Q: What does r2SCAN+SOC give for ordered SrGa₁.₅Al₀.₅ (Cm)?
A: The DOS within ~0.2 eV of EF is 0.177 states/eV per atom.

Task: estimate the r2SCAN result for LaCu₂Ga₃ (P6/mmm) (-1.6% (101̄0) biaxial strain).
Answer: DOS within ~0.2 eV of EF 0.290 states/eV per atom and direction-averaged in-plane stress σip (positive for tension) -2.884 GPa

Q: What does rev-vdW-DF2 give for Ti₂Cu₃ (C2/m)?
A: The DOS within ~0.2 eV of EF is 0.768 states/eV per atom.

Q: What does rMS-RPBEl give for niobium disulphide (R3̄m)?
A: The DOS within ~0.2 eV of EF is 0.608 states/eV per atom and the Fermi velocity averaged over the Fermi surface is 4.407 10⁵ m/s.